First-principles data

CuBiS in P1 / HSE06 with spin-orbit coupling / spin–orbit lowering of the HSE06 gap Eg 0.13 eV